Calculated properties

- Cs3Re2SF10 [I4/mmm]: r2SCAN meta-GGA formation energy from the elements -2.5 eV atom⁻¹
- CrMnAl4 [P4/mmm]: r2SCAN meta-GGA formation energy from the elements -0.2 eV atom⁻¹
- RbBeSnCl5 [C2/c]: r2SCAN+rVV10 formation energy from the elements -1.6 eV atom⁻¹
- YCuZn [P-62m]: r2SCAN meta-GGA formation energy from the elements -0.3 eV atom⁻¹
- Tl2Cr2TeSe6 [C2/m]: r2SCAN+rVV10 formation energy from the elements -0.5 eV atom⁻¹
- ScNiPtGa [P-6m2]: r2SCAN meta-GGA formation energy from the elements -0.8 eV atom⁻¹
- VRh4Pt4 [I4/mmm]: r2SCAN meta-GGA formation energy from the elements -0.3 eV atom⁻¹
- Ba2PtO4 [I4_1/acd]: r2SCAN meta-GGA formation energy from the elements -2.0 eV atom⁻¹
- In2Pa2Se5 [Cmce]: r2SCAN+rVV10 formation energy from the elements -1.2 eV atom⁻¹
- Zr6Ni2N [C2/m]: r2SCAN meta-GGA formation energy from the elements -0.7 eV atom⁻¹
- ZrNiIn2 [Cmcm]: r2SCAN meta-GGA formation energy from the elements -0.3 eV atom⁻¹
- Na2Sr3Cl8 [C2/m]: r2SCAN+rVV10 formation energy from the elements -2.6 eV atom⁻¹
- K3Sc2InO6 [C2/m]: r2SCAN meta-GGA formation energy from the elements -2.6 eV atom⁻¹
- Nd3Cu4Sn4 [Immm]: r2SCAN meta-GGA formation energy from the elements -0.6 eV atom⁻¹
- YTi2Pt2 [I4/mmm]: r2SCAN meta-GGA formation energy from the elements -1.0 eV atom⁻¹
- Sc4TeSe [P2_1/m]: r2SCAN meta-GGA formation energy from the elements -1.0 eV atom⁻¹
- C15H13N3O5 [P-1]: r2SCAN+rVV10 formation energy from the elements -0.2 eV atom⁻¹
- C28H18Cl6 [P-1]: r2SCAN+rVV10 formation energy from the elements 0.0 eV atom⁻¹
- WNi6Ir [Fmmm]: r2SCAN meta-GGA formation energy from the elements 0.0 eV atom⁻¹
- Sc2Ni2Zn [P4/mbm]: r2SCAN meta-GGA formation energy from the elements -0.4 eV atom⁻¹
- CoNi9Pt2 [P4/mmm]: r2SCAN meta-GGA formation energy from the elements -0.1 eV atom⁻¹
- ScAlGe [Pnma]: r2SCAN meta-GGA formation energy from the elements -0.6 eV atom⁻¹
- Ti2RhGa [F-43m]: r2SCAN meta-GGA formation energy from the elements -0.6 eV atom⁻¹
- SrAuAl [P-6m2]: r2SCAN meta-GGA formation energy from the elements -0.6 eV atom⁻¹
- Cu8AuSe6 [R-3]: r2SCAN meta-GGA formation energy from the elements -0.1 eV atom⁻¹
- V3W3Al2 [Pmm2]: r2SCAN meta-GGA formation energy from the elements -0.2 eV atom⁻¹
- PdPtZn [Cm]: r2SCAN meta-GGA formation energy from the elements -0.5 eV atom⁻¹
- Ti2CuAl [P4/mmm]: r2SCAN meta-GGA formation energy from the elements -0.3 eV atom⁻¹
- Zr2CBi [R-3m]: r2SCAN meta-GGA formation energy from the elements -0.7 eV atom⁻¹
- Ca3Mn2N4 [C2/m]: r2SCAN meta-GGA formation energy from the elements -0.9 eV atom⁻¹
- K4La3YTe8 [R-3m]: r2SCAN+rVV10 formation energy from the elements -1.7 eV atom⁻¹
- YbMnGe [Pnma]: r2SCAN meta-GGA formation energy from the elements -0.6 eV atom⁻¹